Simulation summary

- HgSe3Te3Zn5 (P3m1, No. 156), under 0.5 GPa pressure: GLLB-SC calculated smallest direct gap 0.802 eV
- cubic potassium hexafluoroaluminate, (001)-plane biaxial strain: -1%: HSEsol calculated smallest direct gap 8.534 eV
- In2Sc3Ga2N7 (I4mm): PBEsol (remark: doubtful: the gap is so narrow that the bands may be crossed or inverted) calculated smallest direct gap 0.368 eV
- Cd5MgSTe5 (Cm, No. 8): r2SCANh calculated smallest direct gap 0.791 eV